Calculations on Na₄ZnAs₂ [R-3m] with r²SCAN yield a formation energy of -0.56 eV per atom.